DFT results

Calculations on a surface Ti atom (bonded to 5 O, and to Cl of the adsorbate; 0.8 Å below the adsorbate-free surface's top heavy atom; one of 3 alike) beside intact adsorbed HfCl4 on bare TiO2 anatase (101) surface (coverage 0.86 per nm²) with HSE06 ΔSCF on r2SCAN+rVV10 geometries (remark: its lab check passed, but had no case like this; its calibration, in a metal, may not carry over; less sure, as electrons probably drifted into a level that the hole pulls down; less sure for a transition metal in a compound) yield a Ti 2p3/2 core ionization energy (relative to the vacuum level of the surface with no adsorbate, calibrated using one experimental peak) of 463.66 eV.